Simulation summary

| Compound | Case | Method | Remark | Result |
|---|---|---|---|---|
| bcc Mo with interstitial C at its asymmetric 48.9° Σ51 grain boundary (1 -4 0)/(-10 -2 7) | MLIP stability rank 117/123 (rank 1 most stable), solute coverage 0.81 atoms/nm² | PBEsol + Landauer transport | the same calculation in r2SCAN missed its lab check on pure metals' clean boundaries | specific resistance added to the clean boundary's 0.026 fΩ m²; specific resistance 1.01 fΩ m²; mean electron reflection probability (incident from the (1 -4 0) grain) 56.9 %; mean electron reflection probability (incident from the (-10 -2 7) grain) 54.7 %; Landauer conductance per area 0.5536 ×10¹⁵ S/m² |
| N-doped Σ3 (112)[1-10] symmetric tilt grain boundary of fcc Cu | interstitial segregant, 6.39 atoms/nm² of boundary | LAK + Landauer transport | the same calculation in r2SCAN missed its lab check on pure metals' clean boundaries; the solute changed the boundary's structure; may not be converged | specific resistance added to the clean boundary's 0.713 fΩ m²; specific resistance 0.822 fΩ m²; mean electron reflection probability 48.1 %; Landauer conductance per area 0.5848 ×10¹⁵ S/m² |
| interstitial C atom at the (210) boundary of a Σ5 [001] symmetric tilt bicrystal of CsCl-type RuAl | 2.51 at/nm² of solute | PBEsol + Landauer transport | the same calculation in r2SCAN missed its lab check on pure metals' clean boundaries; may not be converged | specific resistance added to the clean boundary's 0.1 fΩ m²; specific resistance 1.80 fΩ m²; mean electron reflection probability 70.7 %; Landauer conductance per area 0.3926 ×10¹⁵ S/m² |
| Al segregated to the Σ11 (113)[1-10] symmetric tilt GB in face-centred cubic Ir | dopant on Ir site, 2.72 dopant atoms/nm² | PBEsol + Landauer transport | the same calculation in r2SCAN missed its lab check on pure metals' clean boundaries; may not be converged | specific resistance added to the clean boundary's 0.191 fΩ m²; specific resistance 0.470 fΩ m²; mean electron reflection probability 49.0 %; Landauer conductance per area 1.044 ×10¹⁵ S/m² |
| Cl substituting for Sc at the Σ5 (310)[001] symmetric tilt grain boundary in L12 Al₃Sc | 0.95 at/nm² of solute | r2SCAN + Landauer transport | this method missed its lab check on pure metals' clean boundaries; may not be converged | specific resistance added to the clean boundary's 0.24 fΩ m²; specific resistance 2.03 fΩ m²; mean electron reflection probability 54.0 %; Landauer conductance per area 0.2662 ×10¹⁵ S/m² |
| Al segregated to the Σ11 (113)[1-10] symmetric tilt GB in face-centred cubic Rh | dopant on Rh site, 1.19 dopant atoms/nm² | PBEsol + Landauer transport | the same calculation in r2SCAN missed its lab check on pure metals' clean boundaries; may not be converged | specific resistance added to the clean boundary's 0.052 fΩ m²; specific resistance 0.253 fΩ m²; mean electron reflection probability 37.3 %; Landauer conductance per area 1.473 ×10¹⁵ S/m² |
| H_i at the (131) twin boundary in TiSi₂ (C54) | areal solute density 1.37 atoms/nm², lattice parameters ordered a < b < c | r2SCAN + Landauer transport | this method missed its lab check on pure metals' clean boundaries; may not be converged | specific resistance added to the clean boundary's 0.020 fΩ m²; specific resistance 1.97 fΩ m²; mean electron reflection probability 55.1 %; Landauer conductance per area 0.2803 ×10¹⁵ S/m² |
| Ti at the (11-22)[1-100] symmetric tilt grain boundary in hcp Ru | substituting for Ru, 1.06 solute atoms per nm² | PBEsol + Landauer transport | the same calculation in r2SCAN missed its lab check on pure metals' clean boundaries; may not be converged | specific resistance added to the clean boundary's 0.068 fΩ m²; specific resistance 0.462 fΩ m²; mean electron reflection probability 43.6 %; Landauer conductance per area 0.9438 ×10¹⁵ S/m² |
| substitutional Ta on Al sites at the Σ3 (112)[1-10] STGB in CsCl-structured NiAl | 4.98 at/nm² of solute | LAK + Landauer transport | the same calculation in r2SCAN missed its lab check on pure metals' clean boundaries; may not be converged | specific resistance added to the clean boundary's 0.77 fΩ m²; specific resistance 1.08 fΩ m²; mean electron reflection probability 52.9 %; Landauer conductance per area 0.4917 ×10¹⁵ S/m² |
| N interstitial at the (011) twin boundary of MnP-type NiSi | 1.51 at/nm² of solute | PBEsol + Landauer transport | the same calculation in r2SCAN missed its lab check on pure metals' clean boundaries; may not be converged | specific resistance added to the clean boundary's 0.020 fΩ m²; specific resistance 1.81 fΩ m²; mean electron reflection probability 50.7 %; Landauer conductance per area 0.2810 ×10¹⁵ S/m² |
| S at the asymmetric 61.9° grain boundary (1 -5 5)/(-7 -1 1) (Σ17) in fluorite CoSi2 | lowest configuration found in the search, areal density 3.96 solute atoms/nm² | PBEsol + Landauer transport | the same calculation in r2SCAN missed its lab check on pure metals' clean boundaries; the solute changed the boundary's structure; may not be converged | specific resistance added to the clean boundary's -0.27 fΩ m²; specific resistance 2.59 fΩ m²; mean electron reflection probability (incident from the (1 -5 5) grain) 67.7 %; mean electron reflection probability (incident from the (-7 -1 1) grain) 67.4 %; Landauer conductance per area 0.2608 ×10¹⁵ S/m² |